Calculations on the band of the Si-O stretch of OH bonded to Si (the higher in wavenumber of 2 such; one mode per cell) at the reacting site after the step O-Ru(EtCp)* + N2H4 → O-Ru(NHNH2)* + EtCpH (earlier: Ru(EtCp)(dmpd) binds at O-H and loses dmpd as Hdmpd; dmpd = 2,4-dimethylpentadienyl) on low-cristobalite SiO2(101) (single-silanol coverage: 4.9 nm⁻²) (slab model with a cell area of 1.6 nm²) with r2SCAN+rVV10 (remark: the product may have lower forms) yield a mean bond length ⟨r⟩ of the stretching bonds of 1.605 Å and a Cartesian force constant of the bonded pair projected onto the bond axis of 28.7 eV/Å².